First-principles data

crystal	system	theory	remark	initial-state As 3d binding-energy shift caused by the defect (one atom 0.0 Å from the defect's centre) [eV]	initial-state As 3d binding-energy shift caused by the defect (one atom 2.5 Å from the defect's centre) [eV]	initial-state Ga 2p binding-energy shift caused by the defect (one atom 2.6 Å from the defect's centre) [eV]	initial-state In 3d binding-energy shift caused by the defect (one atom 2.8 Å from the defect's centre) [eV]	initial-state Al 2p binding-energy shift caused by the defect (one atom 2.9 Å from the defect's centre) [eV]	initial-state Al 2p binding-energy shift caused by the defect (one atom 3.0 Å from the defect's centre) [eV]
Al₂O₃ on In₀.₅Ga₀.₅As(001) with As termination	As dangling bond (backed by one Al, one Ga and one In) (charge +1; 0.9 Å into the In0.5Ga0.5As from the interface; nearest its centre are As at 0.0 Å, As at 2.5 Å and Ga at 2.6 Å) in a stack	PBEsol on HSE06 geometries	atoms' shifts narrowly missed their lab check; one small model of the interface; the alloy is an ordered stand-in; atoms move off their sites; the defect has rebonded away from its first site	0.45	1.27	0.23	0.08	0.38	0.37